DFT results

NbP in #109, [010](001) slip, interlayer distance across the slip plane: 1.91 Å by r2SCAN (remark: not checked against measurements) → unstable stacking-fault energy, relaxed only along the normal 2255 mJ/m², position of the unstable stacking fault as a fraction of the slip vector (normal relaxation only) 0.5, ideal shear strength (atoms relaxed only normal to the slip plane) 22.02 GPa